## one H2O molecule on free-standing graphene with a four-atom hole (one C and its three neighbours), at the transition state for passing through
rev-vdW-DF2 on r2SCAN+rVV10 geometries results
remark: the spin state depends on the k-mesh
net magnetic moment: 0.70 μB

## aqueous-phase process Si(OH)₃(OCH₂CH₃) + H₃PO₄ → CH₃CH₂OH + Si(OH)₃(OP(O)(OH)₂), undissociated molecules at 1 mol/L in pure water, no explicit solvent
r2SCAN-D4/SMD//B3LYP-D4 results
remark: checked against only a few measurements
Gibbs free energy change for the reaction at 25 °C: -2.0 kJ/mol